Formula & System & Functional & Remark & Result \\
\hline
Σ3(110)/(114)[1$\bar{1}$0] asymmetric tilt GB in bcc Mo & - & PBEsol + Landauer transport & the same calculation in r2SCAN missed its lab check & ASR (area-specific resistance) 0.866 fΩ m²; average electron reflection coefficient, incident from the (110) grain 50.2 %; average electron reflection coefficient, incident from the (114) grain 53.0 %; Landauer conductance divided by cross-sectional area 0.5957 ×10¹⁵ S/m² \\
Σ3 (441)/(225)[1$\bar{1}$0] asymmetric tilt grain boundary in fcc Au & - & LAK + Landauer transport & the same calculation in r2SCAN missed its lab check & ASR (area-specific resistance) 0.107 fΩ m²; average electron reflection coefficient, incident from the (441) grain 9.87 %; average electron reflection coefficient, incident from the (225) grain 7.39 %; Landauer conductance divided by cross-sectional area 0.8088 ×10¹⁵ S/m² \\
Σ25 (534)[11-2] symmetric tilt grain boundary in bcc Ta & - & PBEsol + Landauer transport & the same calculation in r2SCAN missed its lab check & ASR (area-specific resistance) 0.562 fΩ m²; mean reflection coefficient for electrons 49.8 %; Landauer conductance divided by cross-sectional area 0.8866 ×10¹⁵ S/m² \\
the Σ51 (1 1 10)[1-10] symmetric tilt grain boundary in bcc W & - & LAK + Landauer transport & the same calculation in r2SCAN missed its lab check & ASR (area-specific resistance) 1.06 fΩ m²; mean reflection coefficient for electrons 45.2 %; Landauer conductance divided by cross-sectional area 0.4274 ×10¹⁵ S/m² \\
C54 TiSi2(001) / 7 atomic planes of N-terminated rock-salt TiN(111) / C54 TiSi2(001) junction & listed from the bottom up, matched at 3:7:3 surface cells, strained by up to 3%, each crystal's close-packed rows turned from the last one's by 18° then 18°, with a the shortest axis and c the longest & PBEsol + Landauer transport & the same calculation in r2SCAN missed its lab check on sharp joins of pure metals; an idealized interface & ASR (area-specific resistance) 2.85 fΩ m²; mean reflection coefficient for electrons 60.7 %; Landauer conductance divided by cross-sectional area 0.2129 ×10¹⁵ S/m² \\
the B20 CoSi(001) / one sheet of graphene / B20 CoSi(001) junction & listed from the bottom up, matched at 4:15:4 surface cells, strained by up to 1.5%, each crystal's close-packed rows turned from the last one's by 7° then 7°, taking the sheet's zigzag rows & r2SCAN + Landauer transport & this method missed its lab check on sharp joins of pure metals; an idealized interface; sensitive to the cell, as the crystal has few channels; its magnetic state is unsure; a lower structure may exist & ASR (area-specific resistance) 817 fΩ m²; mean reflection coefficient for electrons 98.2 %; Landauer conductance divided by cross-sectional area 0.001202 ×10¹⁵ S/m² \\
melt-quenched TaN interlayer about 5 Å thick between bcc W(110) electrodes & the lowest in energy of 3 small samples, listed from the bottom up, close-packed rows parallel & PBEsol + Landauer transport & the same calculation in r2SCAN missed its lab check on sharp joins of pure metals; a learned potential made the glass; the film has reacted with the leads & ASR (area-specific resistance) 3.35 fΩ m²; mean reflection coefficient for electrons 74.9 %; Landauer conductance divided by cross-sectional area 0.2235 ×10¹⁵ S/m² \\
the bcc Mo(110) / 4 atomic planes of bcc W(110) / bcc Mo(110) junction & listed from the bottom up, strained by up to 0.4%, close-packed rows parallel & LAK + Landauer transport & the same calculation in r2SCAN missed its lab check on sharp joins of pure metals; an idealized interface & ASR (area-specific resistance) 0.491 fΩ m²; mean reflection coefficient for electrons 35.0 %; Landauer conductance divided by cross-sectional area 0.7141 ×10¹⁵ S/m² \\
Σ27 (115)[1-10] symmetric tilt grain boundary in fluorite NiSi2 & - & PBEsol + Landauer transport & the same calculation in r2SCAN missed its lab check on pure metals' clean boundaries & ASR (area-specific resistance) 3.44 fΩ m²; mean reflection coefficient for electrons 66.0 %; Landauer conductance divided by cross-sectional area 0.1916 ×10¹⁵ S/m² \\
asymmetric 43.2° grain boundary (5 -8 4)/(-10 -2 1) (Σ35) in L12 Al3Sc & - & LAK + Landauer transport & the same calculation in r2SCAN missed its lab check on pure metals' clean boundaries; a form of nearly equal energy has another resistance & ASR (area-specific resistance) 1.87 fΩ m²; average electron reflection coefficient, incident from the (5 $\bar{8}$ 4) grain 50.7 %; average electron reflection coefficient, incident from the ($\bar{1}$0 $\bar{2}$ 1) grain 52.5 %; Landauer conductance divided by cross-sectional area 0.2764 ×10¹⁵ S/m² \\
Σ53 (6-41)[11-2] symmetric tilt grain boundary in fcc Cu & - & LAK + Landauer transport & the same calculation in r2SCAN missed its lab check; may depend on the cell's size & ASR (area-specific resistance) 0.0994 fΩ m²; mean reflection coefficient for electrons 10.3 %; Landauer conductance divided by cross-sectional area 1.038 ×10¹⁵ S/m² \\
the Σ3 (112)[1-10] symmetric tilt grain boundary in rock-salt TiN & - & r2SCAN + Landauer transport & this method missed its lab check on pure metals' clean boundaries & ASR (area-specific resistance) 1.27 fΩ m²; mean reflection coefficient for electrons 61.9 %; Landauer conductance divided by cross-sectional area 0.4891 ×10¹⁵ S/m² \\
Ir substituting for Al at the asymmetric 52.2° grain boundary (3 -4 0)/(2 -11 10) (Σ75) in CsCl-type IrAl & lowest arrangement found, 1.49 antisite atoms per nm² & LAK + Landauer transport & the same calculation in r2SCAN missed its lab check on pure metals' clean boundaries; a lower structure may exist; may not be converged & ASR (area-specific resistance) 10.9 fΩ m²; mean reflection coefficient for electrons 75.4 %; Landauer conductance divided by cross-sectional area 0.06918 ×10¹⁵ S/m² \\
the Σ43 (761)[-111] symmetric tilt grain boundary in fcc Al & - & PBEsol + Landauer transport & the same calculation in r2SCAN missed its lab check & ASR (area-specific resistance) 0.243 fΩ m²; mean reflection coefficient for electrons 26.1 %; Landauer conductance divided by cross-sectional area 1.075 ×10¹⁵ S/m² \\
C11b MoSi$_2$ (431) twin boundary & - & PBEsol + Landauer transport & the same calculation in r2SCAN missed its lab check on pure metals' clean boundaries; sensitive to the cell, as the crystal has few channels & ASR (area-specific resistance) 14.3 fΩ m²; mean reflection coefficient for electrons 63.8 %; Landauer conductance divided by cross-sectional area 0.04470 ×10¹⁵ S/m² \\
(21$\bar{3}$2) twin boundary of MoP with the WC structure & - & LAK + Landauer transport & the same calculation in r2SCAN missed its lab check on pure metals' clean boundaries & ASR (area-specific resistance) 2.44 fΩ m²; mean reflection coefficient for electrons 61.3 %; Landauer conductance divided by cross-sectional area 0.2514 ×10¹⁵ S/m² \\
Σ3 (110) twist grain boundary in bcc V & - & PBEsol + Landauer transport & the same calculation in r2SCAN missed its lab check; its magnetic state is unsure & ASR (area-specific resistance) 0.428 fΩ m²; mean reflection coefficient for electrons 47.9 %; Landauer conductance divided by cross-sectional area 1.121 ×10¹⁵ S/m² \\
the (10-14)[1-210] symmetric tilt grain boundary in hcp Ti & - & PBEsol + Landauer transport & the same calculation in r2SCAN missed its lab check; its magnetic state is unsure & ASR (area-specific resistance) 2.24 fΩ m²; mean reflection coefficient for electrons 61.1 %; Landauer conductance divided by cross-sectional area 0.2732 ×10¹⁵ S/m² \\
junction of two C11b MoSi$_2$(110) leads separated by 3 atomic planes of Ta-terminated NaCl-type TaN(111) & listed from the bottom up, matched at 3:7:3 surface cells, strained by up to 3.3%, each crystal's close-packed rows turned from the last one's by 19° then 19° & r2SCAN + Landauer transport & this method missed its lab check on sharp joins of pure metals; an idealized interface; sensitive to the cell, as the crystal has few channels & ASR (area-specific resistance) 17.6 fΩ m²; mean reflection coefficient for electrons 67.3 %; Landauer conductance divided by cross-sectional area 0.03829 ×10¹⁵ S/m² \\
TiSi$_2$(001)/O/TiSi$_2$(001) sandwich structure (C54 TiSi$_2$, 3.4 O atoms per nm²) & listed from the bottom up, close-packed rows parallel, with a the shortest axis and c the longest & LAK + Landauer transport & the same calculation in r2SCAN missed its lab check on sharp joins of pure metals; an idealized interface & ASR (area-specific resistance) 1.19 fΩ m²; mean reflection coefficient for electrons 39.3 %; Landauer conductance divided by cross-sectional area 0.3293 ×10¹⁵ S/m² \\
45.6 O/nm² at the interface of two hcp Ru(0001) crystals & listed from the bottom up, close-packed rows parallel & r2SCAN + Landauer transport & this method missed its lab check on sharp joins of pure metals; an idealized interface; a lower structure may exist & ASR (area-specific resistance) 5.60 fΩ m²; mean reflection coefficient for electrons 90.5 %; Landauer conductance divided by cross-sectional area 0.1617 ×10¹⁵ S/m² \\
the fcc Cu(111) / about 10 Å of melt-quenched W5Si3 / fcc Cu(111) junction & the lowest in energy of 3 small samples, listed from the bottom up, close-packed rows parallel, the two leads twinned & PBEsol + Landauer transport & the same calculation in r2SCAN missed its lab check on sharp joins of pure metals; a learned potential made the glass & ASR (area-specific resistance) 2.44 fΩ m²; mean reflection coefficient for electrons 73.1 %; Landauer conductance divided by cross-sectional area 0.2996 ×10¹⁵ S/m² \\
the (21-33) twin boundary in hcp Os & - & PBEsol + Landauer transport & the same calculation in r2SCAN missed its lab check & ASR (area-specific resistance) 0.893 fΩ m²; mean reflection coefficient for electrons 55.3 %; Landauer conductance divided by cross-sectional area 0.6191 ×10¹⁵ S/m² \\
Rh_Al at the asymmetric Σ75 (3 $\bar{4}$ 0)/(2 $\bar{1}$1 10) GB (θ = 52.2°) in CsCl-structured RhAl & lowest arrangement found, 3.01 antisite atoms per nm² & PBEsol + Landauer transport & the same calculation in r2SCAN missed its lab check on pure metals' clean boundaries & ASR (area-specific resistance) 4.92 fΩ m²; average electron reflection coefficient, incident from the (3 $\bar{4}$ 0) grain 67.9 %; average electron reflection coefficient, incident from the (2 $\bar{1}$1 10) grain 67.7 %; Landauer conductance divided by cross-sectional area 0.1378 ×10¹⁵ S/m² \\
θ-CuAl$_2$/N/θ-CuAl$_2$ stack ((110) leads, Al-terminated bottom lead, Al$_2$-terminated top lead, 3.3 N atoms/nm²) & listed from the bottom up, close-packed rows parallel & PBEsol + Landauer transport & the same calculation in r2SCAN missed its lab check on sharp joins of pure metals; an idealized interface & ASR (area-specific resistance) 0.816 fΩ m²; mean reflection coefficient for electrons 43.0 %; Landauer conductance divided by cross-sectional area 0.5265 ×10¹⁵ S/m² \\
asymmetric 48.2° grain boundary (5 -7 1)/(-1 -1 1) (Σ15) in L12 Zr3Al & - & r2SCAN + Landauer transport & this method missed its lab check on pure metals' clean boundaries & ASR (area-specific resistance) 2.73 fΩ m²; average electron reflection coefficient, incident from the (5 $\bar{7}$ 1) grain 58.8 %; average electron reflection coefficient, incident from the ($\bar{1}$ $\bar{1}$ 1) grain 57.2 %; Landauer conductance divided by cross-sectional area 0.2122 ×10¹⁵ S/m² \\
the asymmetric 73° grain boundary (1 0 -1)/(2 -1 -9) in D023 Al3Zr & - & PBEsol + Landauer transport & the same calculation in r2SCAN missed its lab check on pure metals' clean boundaries & ASR (area-specific resistance) 3.08 fΩ m²; average electron reflection coefficient, incident from the (1 0 $\bar{1}$) grain 58.9 %; average electron reflection coefficient, incident from the (2 $\bar{1}$ $\bar{9}$) grain 52.0 %; Landauer conductance divided by cross-sectional area 0.1802 ×10¹⁵ S/m² \\
L12 Al3Sc(111) / one sheet of graphene / L12 Al3Sc(111) junction & listed from the bottom up, matched at 3:16:3 surface cells, strained by up to 0.9%, each crystal's close-packed rows turned from the last one's by 30° then 30°, the two leads aligned, taking the sheet's zigzag rows & PBEsol + Landauer transport & the same calculation in r2SCAN missed its lab check on sharp joins of pure metals; an idealized interface & ASR (area-specific resistance) 22.5 fΩ m²; mean reflection coefficient for electrons 92.6 %; Landauer conductance divided by cross-sectional area 0.04106 ×10¹⁵ S/m² \\
Σ7 (21-30)[0001] symmetric tilt grain boundary in hcp Zr & - & r2SCAN + Landauer transport & this method missed its lab check; a lower structure may exist; may depend on the cell's size & ASR (area-specific resistance) 2.43 fΩ m²; mean reflection coefficient for electrons 54.1 %; Landauer conductance divided by cross-sectional area 0.2229 ×10¹⁵ S/m² \\
fcc Rh (bottom) / fcc Ir (top) interface on (111) planes & the lowest in energy of 3 small samples, listed from the bottom up, strained by up to 0.6%, close-packed rows parallel, with about 25% of the atoms exchanged at random between the two interfacial planes & r2SCAN + Landauer transport & this method missed its lab check on sharp joins of pure metals; the mixing is imposed, and needn't be stable; it has moments that may be an artifact & ASR (area-specific resistance) 0.0720 fΩ m²; mean electron reflection probability for incidence from the lower Rh 18.8 %; mean reflection coefficient for electrons arriving from the top Ir layer 6.88 %; Landauer conductance divided by cross-sectional area 1.782 ×10¹⁵ S/m² \\
Σ51 (551)[1-10] symmetric tilt grain boundary in rock-salt HfN & - & PBEsol + Landauer transport & the same calculation in r2SCAN missed its lab check on pure metals' clean boundaries; a lower structure may exist & ASR (area-specific resistance) 0.826 fΩ m²; mean reflection coefficient for electrons 49.0 %; Landauer conductance divided by cross-sectional area 0.5930 ×10¹⁵ S/m² \\
Σ41 (443)[1-10] symmetric tilt grain boundary in CsCl-type RuAl & - & PBEsol + Landauer transport & the same calculation in r2SCAN missed its lab check on pure metals' clean boundaries & ASR (area-specific resistance) 1.25 fΩ m²; mean reflection coefficient for electrons 63.4 %; Landauer conductance divided by cross-sectional area 0.5069 ×10¹⁵ S/m² \\